Calculated properties

r2SCAN+rVV10+SOC run on Hg2Mo2O7 in No. 2, W at the Mo position (WMo) (site 1 of 2), 1 in every 8 substituted (remark: doubtful: it includes the strain energy of another functional's geometry) finished: substitution energy = -0.73 eV
HSE06+D3 run on ScBr2I in C2/m, sheet, 1 layer finished: calculated smallest direct gap = 3.901 eV
hybrid DFT (HSE06) run on Co2Al5 in No. 194, Sn at the Co position (SnCo) (12-fold site), 1 in every 8 substituted finished: density of states within about 0.4 eV of the Fermi level = 0.281 states/eV per atom
vdW-DF3-opt1 run on PdW15 in No. 166, distant pair (remark: doubtful: it includes the strain energy of another functional's geometry) finished: interaction energy of the pair (negative for attraction) = -0.099 eV
DFT (PBEsol) run on CsK2AsO4 in No. 121 finished: calculated smallest direct gap = 3.595 eV
rev-vdW-DF2 run on HgVO3 in P-1 (remark: doubtful) finished: electron effective mass = 1.48 electron masses
DFT (PBEsol) run on CaCu2O4 in Pmna, Cd substituting for Cu, 1 in 8 finished: net spin moment of the cell = 1 μB, largest spin moment on one atom = 0.191 μB
DFT (LDA) run on PdNiTe in No. 62, (0 1 0) surface plane, 7.5 Å thick (remark: doubtful: it includes the strain energy of another functional's geometry) finished: surface energy = 1.29 J/m²
DFT (r2SCAN) run on anti-Th3P4-type Gd4Sb3, Zr at the Gd position (ZrGd), 1 in every 16 substituted (remark: doubtful: it includes the strain energy of another functional's geometry) finished: substitution energy = 1.38 eV
r2SCAN+rVV10 run on CaIrP in P213 finished: density of states within about 0.4 eV of the Fermi level = 0.227 states/eV per atom
PET-OMat-S (machine-learned potential) run on Y2Pd6B in R-3m, (0001) surface, 9.3 Å film (remark: doubtful) finished: surface energy = 1.03 J/m²
hybrid DFT (HSE06) run on RuRh7 in No. 225 finished: density of states within about 0.4 eV of the Fermi level = 0.939 states/eV per atom
PBEsol+DMFT run on ScTiCu4Ga2 in No. 123 finished: largest lasting moment of a d shell in the paramagnet = 0.663 μB, largest instantaneous moment of a d shell = 1.748 μB, mass enhancement of the quasiparticles = 1.397
r2SCAN+D3(BJ)-ATM run on Ta2CN in P-6m2, S substituting for C, 1 in 8 finished: density of states within about 0.4 eV of the Fermi level = 0.426 states/eV per atom
DFT (r2SCAN) run on Ag2In3Sn2 in C2/m finished: formation energy = 0.10 eV per atom
hybrid DFT (HSE06) run on TiV2Ru in F-43m, (110) surface, 6.4 Å film (remark: doubtful: it includes the strain energy of another functional's geometry) finished: surface energy = 2.71 J/m²